- Ce1 Cu1 O1 Te1 (space group P4/nmm, no. 129): TASK magnetic moment per atom 0.2 μB/atom
- O4 Sn1 V1 (space group Cmmm, no. 65): PBEsol magnetic moment per atom 0.2 μB/atom
- L12 MnPd3 (space group Pm-3m), (111) surface, 4.4 Å film: PBEsol+SOC magnetic moment per atom 1.2 μB/atom
- Fe9 La1 Y2 (space group R3̄m, no. 166): BEEF-vdW magnetic moment per atom 1.5 μB/atom
- Am1 F2 O2 Rb1 (space group R3̄m, no. 166): PBEsol magnetic moment per atom 0.7 μB/atom
- cesium hexafluoroosmate(V) (space group R3̄m, no. 166): r²SCANh magnetic moment per atom 0.4 μB/atom
- Fe6 Hf1 Sn6 (space group P6/mmm, no. 191): mBEEF (remark: not the ground state) magnetic moment per atom 1.1 μB/atom
- monoclinic VTe2 (space group C2/m), sheet, 1 layer: rMS-RPBEl magnetic moment per atom 0.4 μB/atom
- Fe4 Ga1 Ti3 (space group P4/mmm, no. 123), (110) surface plane, 10.3 Å slab: SOGGA magnetic moment per atom 0.2 μB/atom
- Ni3 Ta1, film, in (0001) orientation,, ≈13 Å thick, Ni → Fe substitution at the outermost Ni sites: r2SCAN magnetic moment per atom 0.4 μB/atom
- NbMoWCrN2 (space group P4mm): SCAN+rVV10 magnetic moment per atom 0.3 μB/atom
- Au1 Fe2 Rh1 (space group I4/mmm, no. 139), (100) surface plane, 5.7 Å slab: PBEsol magnetic moment per atom 1.8 μB/atom